DFT results

Q: What does r2SCAN give for Ti4SnP2S (P-6m2, no. 187)?
A: The modulus of rigidity (G) is 69.6 GPa, the Young's modulus (Y) is 175 GPa, the negative ratio of transverse to axial strain is 0.26, the calculated density is 5.01 g/cc, the hydrostatic bulk modulus is 122 GPa and the elastic anisotropy index Aᵁ is 0.60.

Q: What does r2SCAN give for Y3PtAl3Si2 (P-62m, no. 189)?
A: The modulus of rigidity (G) is 66.6 GPa, the Young's modulus (Y) is 165 GPa, the negative ratio of transverse to axial strain is 0.24, the calculated density is 5.71 g/cc, the hydrostatic bulk modulus is 104 GPa and the elastic anisotropy index Aᵁ is 0.68.

Task: estimate the r2SCAN+rVV10 result for ordered Hg0.5Zn0.5Te (Pna2_1, no. 33).
Answer: modulus of rigidity (G) 18.2 GPa, Young's modulus (Y) 48.3 GPa, negative ratio of transverse to axial strain 0.33, calculated density 6.94 g/cc, hydrostatic bulk modulus 47.3 GPa and elastic anisotropy index Aᵁ 0.32

Q: What does r2SCAN+U+rVV10 give for C4H20Cl4CoN2O4 (P-1, no. 2)?
A: The modulus of rigidity (G) is 9.3 GPa, the Young's modulus (Y) is 24.0 GPa, the negative ratio of transverse to axial strain is 0.29, the calculated density is 1.78 g/cc, the hydrostatic bulk modulus is 18.0 GPa and the elastic anisotropy index Aᵁ is 1.6.

Q: What does r2SCAN give for Sc2CoAuGa4 (Amm2)?
A: The modulus of rigidity (G) is 57.0 GPa, the Young's modulus (Y) is 147 GPa, the negative ratio of transverse to axial strain is 0.29, the calculated density is 7.88 g/cc, the hydrostatic bulk modulus is 115 GPa and the elastic anisotropy index Aᵁ is 0.89.

Task: estimate the r2SCAN result for CaYCo (Cmcm, no. 63).
Answer: modulus of rigidity (G) 19.7 GPa, Young's modulus (Y) 49.2 GPa, negative ratio of transverse to axial strain 0.25, calculated density 3.66 g/cc, hydrostatic bulk modulus 30.5 GPa and elastic anisotropy index Aᵁ 1.1

Q: What does r2SCAN give for GdYO3 (Pnma, no. 62)?
A: The modulus of rigidity (G) is 62.8 GPa, the Young's modulus (Y) is 165 GPa, the negative ratio of transverse to axial strain is 0.31, the calculated density is 6.80 g/cc, the hydrostatic bulk modulus is 143 GPa and the elastic anisotropy index Aᵁ is 0.48.

Task: estimate the r2SCAN result for La3Y12Sc (P4/mmm, no. 123).
Answer: modulus of rigidity (G) 25.2 GPa, Young's modulus (Y) 61.7 GPa, negative ratio of transverse to axial strain 0.22, calculated density 4.68 g/cc, hydrostatic bulk modulus 37.1 GPa and elastic anisotropy index Aᵁ 1.2

Task: estimate the r2SCAN result for ordered Hf0.2Zr0.8Ru (P4/mmm, no. 123).
Answer: modulus of rigidity (G) 92.3 GPa, Young's modulus (Y) 239 GPa, negative ratio of transverse to axial strain 0.30, calculated density 10.1 g/cc, hydrostatic bulk modulus 196 GPa and elastic anisotropy index Aᵁ 0.43

Task: estimate the r2SCAN result for Gd2Au (Pnma, no. 62).
Answer: modulus of rigidity (G) 20.7 GPa, Young's modulus (Y) 55.6 GPa, negative ratio of transverse to axial strain 0.35, calculated density 10.5 g/cc, hydrostatic bulk modulus 59.7 GPa and elastic anisotropy index Aᵁ 0.68

Task: estimate the r2SCAN result for Zr6Ga3C2N (C2/m, no. 12).
Answer: modulus of rigidity (G) 87.5 GPa, Young's modulus (Y) 217 GPa, negative ratio of transverse to axial strain 0.24, calculated density 6.63 g/cc, hydrostatic bulk modulus 139 GPa and elastic anisotropy index Aᵁ 0.85

Q: What does r2SCAN give for ordered Ba3.5Ca0.5IrO6 (R32, no. 155)?
A: The modulus of rigidity (G) is 42.6 GPa, the Young's modulus (Y) is 111 GPa, the negative ratio of transverse to axial strain is 0.31, the calculated density is 7.07 g/cc, the hydrostatic bulk modulus is 95.7 GPa and the elastic anisotropy index Aᵁ is 0.19.